First-principles data

r²SCAN+D4 gives ordered HgSe0.75S0.25 in Cc (remark: doubtful: it includes the strain energy of another functional's geometry) an energy difference ΔE with respect to the Pm ordered configuration of -0.060 meV per atom.